First-principles data

We ran r²SCAN, averaged at 300 K on thortveitite-type Cd2As2O7 (space group C2/m) and found that its average hole effective mass is 1.67 m0. We ran r²SCAN+rVV10, averaged at 300 K on Cs2Pt3Se4 (space group Fmmm) and found that its average hole effective mass is 0.93 m0. When orthorhombic AlAuS₃ (space group Pmma) is calculated with a calculation of effective masses (r²SCAN on HSE06+D3's structure, without spin-orbit coupling), the average hole effective mass is 1.20 m0, the DOS effective mass of electrons mde is 0.46 m0, the effective electron mass mn* in the direction of lowest mass is 0.29 m0, the maximum directional electron effective mass is 0.37 m0, the energy separation to the next conduction band at the CBM is 0.93 eV and the density of states effective mass of holes mdh is 4.19 m0. We ran r²SCAN, averaged at 300 K on Bi2InSe4I (space group R3m) and found that its average hole effective mass is 1.87 m0. When orthorhombic Ga₇Sb₅Se₂I₂ (space group Imm2) is calculated with r²SCAN+rVV10, averaged at 300 K, the average hole effective mass is 0.18 m0. We ran a calculation of effective masses (r²SCAN on HSE06's structure, without spin-orbit coupling) on orthorhombic AgLi₅As₂ (space group Pmmn) and found that its average hole effective mass is 0.30 m0, its DOS effective mass of electrons mde is 0.43 m0, its effective electron mass mn* in the direction of lowest mass is 0.24 m0, its maximum directional electron effective mass is 0.30 m0, its energy separation to the next conduction band at the CBM is 2.02 eV and its density of states effective mass of holes mdh is 0.84 m0. We ran r²SCAN, averaged at 300 K on kesterite-type copper zinc germanium sulfide and found that its average hole effective mass is 0.93 m0. We ran r²SCAN+rVV10, averaged at 300 K on MnI2 (space group P-3m1) and found that its average hole effective mass is 2.10 m0. When orthorhombic Na₂KBO₃ (space group Pmmn) is calculated with r²SCAN, averaged at 300 K, the average hole effective mass is 2.72 m0. We ran r²SCAN, averaged at 300 K on perovskite YGaO3 (space group Pnma) and found that its average hole effective mass is 3.79 m0. When monoclinic Sn₂SiS₄ (space group C2/c) is calculated with r²SCAN+rVV10, averaged at 300 K, the average hole effective mass is 1.56 m0. In the lab, CaO (phase not stated) shows an electron mass of 0.68 m_e (700 to 800 K, polaron, Hall mobility). When rock-salt CaO (space group Fm-3m) is calculated with a calculation of effective masses (r²SCAN on HSE06's structure, without spin-orbit coupling), the average hole effective mass is 1.42 m0, the DOS effective mass of electrons mde is 1.34 m0, the effective electron mass mn* in the direction of lowest mass is 0.57 m0, the maximum directional electron effective mass is 0.57 m0, the energy separation to the next conduction band at the CBM is 4.61 eV and the density of states effective mass of holes mdh is 3.45 m0.